Computed values

Calculations on the reaction MoI4* → MoI3* + I* on Si-terminated Mo3Si(110) precovered with 7.4 Cl per nm² (1.35 nm² cell) with RPBE//rev-vdW-DF2 (remark: the layer rearranges into a higher form than its reference, and a lower one may exist; any barrier to entering the layer is left out) yield a transition-state energy referenced to the vapor-phase reactant of 0.90 eV.
With ωB97X-D3(BJ), we obtain for gaseous InMe2(iPr-amd)⁻ (doublet, rearranged, anion of: (N,N'-diisopropylacetamidinato)dimethylindium) (remark: the ion is at best metastable) a Hirshfeld charge of the indium atom of 0.26 e and a Hirshfeld N$_α$ − N$_β$ for the In atom of 0.65.
Calculations on the molybdenum interstitial in α-Al$_2$O$_3$ (total spin moment of 1 μB in the +1 charge state and 0 μB in the 0 charge state) with DD-r2SCAN + one-dimensional multiphonon theory with HSE06 coupling (remark: other routes probably dominate; depends on where the coupling is taken; such values missed their lab check badly, and real capture can be far faster) yield a σ$_n$ (direct multiphonon, 300 K, q = +1) of 5.7e-20 cm².
With RPBE//r2SCAN+rVV10, we obtain for the reaction 1/2 Cl2(g) → Cl(surface) on Cl-covered GaN(10-10) at a coverage of 4.1 Cl atoms/nm², starting from the clean surface (simulation cell with a 0.99 nm² cross-section parallel to the surface) (remark: not checked against measurements) a mean energy change of the reaction on going from zero to this coverage of -1.10 eV and a mean ΔE$_{rxn}$ from 2.0 nm⁻² up to this coverage of -1.04 eV.
With r²SCAN, we obtain for an O atom (bonded to 1 In and 2 Ga; 3.66 Å from the defect) at interstitial H (charge -1; as a hydroxyl; nearest metals Ga at 2.2 Å, Ga at 2.4 Å, In at 2.7 Å, In at 3.0 Å and Ga at 3.2 Å) in non-crystalline In-Ga oxide of metal composition In:Ga = 1:5 (remark: not checked against measurements; a learned potential made the glass; metals trap two of the electrons, and in HSE06 such forms are almost never as stable as charge +1; includes a lasting rearrangement of the glass; without the cell's charged background, about 0.2 eV higher per unit of positive charge; with the core hole its sign may differ) an O 1s binding energy shift in the initial-state approximation, relative to the O mean in the pristine film of -0.37 eV and a ΔE$_B$(O 1s, initial state) with respect to the same site in the defect-free cell of -0.15 eV.
With harmonic transition-state theory on r2SCAN+rVV10//rev-vdW-DF2, we obtain for the reaction AlH3(N(CH3)3)* → AlH3* + N(CH3)3* on Al/Ir-terminated IrAl(110) precovered with 9.8 F per nm² (1.02 nm² of surface per periodic cell) (remark: the same calculation in rev-vdW-DF2 missed its lab check on clean surfaces' barriers; the layer has a lower arrangement that the search missed; the surface itself rearranges; counts from the reactant's rearranged layer; the search may have missed a lower arrangement of the layer; may include a further rebuilding of the surface; no saddle was found on the path; may be too fast, as any rise to the separated fragments isn't counted) a log10 of the unblocked reaction probability per gas-surface encounter at 300 °C (no blocking by the layer) of 0.0.
With GGA-PBEsol, we obtain for the band of the C-C stretch of CH3 bonded to C (mixed with the rock of CH3 bonded to C; the higher in wavenumber of 2 such; 2 modes per cell) at the reacting site after the step N-H* + Hf(NEtMe)4 → N-Hf(NEtMe)3* + HNEtMe on AlN(10-10) with all Al on-top sites singly occupied by NH$_2$ and all N on-top sites by H (cell covering 0.9 square nanometres) (remark: the product may have lower forms) a ⟨d⟩ of the stretching bonds of 1.527 Å.
With LAK on r2SCAN geometries, we obtain for an O atom (bonded to 3 In and 1 Zn at 2.03 to 2.22 Å) in amorphous In-Ga-Zn oxide (In:Ga:Zn = 3:1:1) (defect-free, quenched sample 8) (remark: such values missed their lab check; a learned potential made the glass) a ¹⁷O QCC (C_Q) of 2.17 MHz.
Calculations on a phosphorus substitutional on oxygen in monoclinic Ga$_2$O$_3$ (O site with 3 Ga ligands, mean bond length 1.87 Å, net spin moment 1 μB when the charge is +2 and 0 μB when it is +1, metastable geometry at charge +2) with HSE (remark: one charge is never the lowest (negative U); such values missed their lab check) yield a relaxation energy in charge state +2, from the equilibrium geometry of charge state +1 of 0.98 eV, a Huang–Rhys factor in charge state +2, starting from the geometry of charge state +1 of 25, an effective vibrational quantum ħΩ at charge +2 along the generalized coordinate Q between charge states +2 and +1 of 31 meV, a relaxation energy in charge state +1, from the equilibrium geometry of charge state +2 of 1.17 eV, a Huang–Rhys factor in charge state +1, starting from the geometry of charge state +2 of 29 and an effective vibrational quantum ħΩ at charge +1 along the generalized coordinate Q between charge states +2 and +1 of 35 meV.
With LAK with a full core hole on r2SCAN geometries, we obtain for an O atom (neighbours Ga at 1.84 Å (which has 4 O), Ga at 1.86 Å (4 O), Zn at 1.96 Å (4 O)) in non-crystalline Ga-Zn oxide of metal composition Ga:Zn = 2:1 (quenched structure 5, no defects, broadening of 1 eV, energy axis shifted so the ZnO peak matches experiment) (remark: not checked against measurements; a learned potential made the glass) a peak absorption cross section at the oxygen K edge (1st peak out of 2) of 1.05 Mb and an O K-edge absorption cross section at the 2nd of 2 peaks of 1.07 Mb.
Calculations on the band of the O-H stretch of weakly hydrogen-bonded OH bonded to Si (the lower in wavenumber of 2 such; 2 modes per cell) at the reacting site before the step O-H* + SiMe3(OMe) → O-SiMe2(OMe)* + CH4 on α-cristobalite SiO$_2$(101) surface with 4.9 single silanol groups per nm² (cell covering 1.6 square nanometres) with GGA-PBEsol (remark: not checked against measurements; rough, from few k-points) yield an IR intensity per cell summed over both in-plane directions of 1100 km/mol.
With GGA-PBEsol, we obtain for nickel interstitial migration in cubic In$_2$O$_3$ (path: the lowest for long-range travel, charge +2) (remark: the supercell may bias an open shell's anisotropy; not checked against measurements) a rate of change of the diffusion barrier with equibiaxial tensile strain in the (001) plane, lowest value over orientations of -91 meV/%, a strain derivative of the migration barrier for biaxial strain in the (001) plane (tensile positive), maximum over orientations of -33 meV/%, a minimum strain derivative of the migration barrier over orientations, uniaxial stress along [110] (tensile strain positive) of -58 meV/% and an upper limit over orientations of the slope of hopping barrier versus tensile strain, uniaxial loading along [110] of 25 meV/%.